| Crystal | Space group | System | Method | Remark | Result |
|---|---|---|---|---|---|
| zinc-blende ZnS | - | shear strain of +3% between the [110] and [001] directions | r²SCAN | - | E_strain 2.705 meV/atom; shear stress τ 1.519 GPa |
| calcium mercury fluoride Ca2HgF6 | #71 | (001) biaxial strain, ε = +1.2% | PBEsol | - | E_strain 1.523 meV/atom; mean in-plane stress σ∥ (positive = tensile) 1.468 GPa |
| rubidium thallium indium oxide Rb2TlInO4 | #10 | (010) biaxial strain, ε = -2% | TM | - | E_strain 6.928 meV/atom; mean in-plane stress σ∥ (positive = tensile) -3.240 GPa |
| ordered ZnSe0.75Te0.25 | #25 | shear strain of +1.8% between the [100] and [001] directions | rVV10 | - | E_strain 0.353 meV/atom; shear stress τ 0.251 GPa |
| indium gallium phosphide InGa2P3 | #156 | (0001) biaxial strain, ε = +1.6% | PET-MAD-S 1.6+D3(BJ) (machine-learned potential) | - | E_strain 5.563 meV/atom; mean in-plane stress σ∥ (positive = tensile) 2.507 GPa |
| ordered Ga0.5Al1.5NP | #156 | (0001) biaxial strain, ε = +4.5% | PBEsol | - | E_strain 34.56 meV/atom; mean in-plane stress σ∥ (positive = tensile) 7.285 GPa |
| gallium aluminum sulfide GaAlS3 | #9 | +1.5% strain applied along the [001] axis | r²SCAN | - | E_strain 1.303 meV/atom; uniaxial normal stress (compression negative) 1.287 GPa |
| aluminum niobium oxide AlNbO4 | #30 | +0.8% strain applied along the [100] axis | r²SCAN | - | E_strain 0.661 meV/atom; uniaxial normal stress (compression negative) 2.627 GPa |
| beryllium selenide BeSe | #129 | +0.5% strain applied along the [100] axis | PET-OMAD-S+D3(BJ) (machine-learned potential) | - | E_strain 0.176 meV/atom; uniaxial normal stress (compression negative) 0.657 GPa |
| kesterite Cu2ZnGeTe4 | - | (001) biaxial strain, ε = -1% | MACE-MPA-0 (machine-learned potential) | - | E_strain 0.880 meV/atom; mean in-plane stress σ∥ (positive = tensile) -0.497 GPa |
| NbCoNiAl intermetallic | #216 | +2% strain along the [111] axis, no transverse cell relaxation | HSE06 | doubtful | E_strain 5.585 meV/atom; uniaxial normal stress (compression negative) 6.426 GPa |
| orthorhombic NiSi | #62 | (100) biaxial strain, ε = +2% | LDA | doubtful | E_strain 8.520 meV/atom |